First-principles data

Ca3BPO3 (space group P63/mmc, #194), nickel replacing boron (Ni_B), 1 of 6 replaced; r2SCAN; net spin magnetisation per cell: 3 μ_B; largest local spin magnetic moment μ_spin: 1.484 μ_B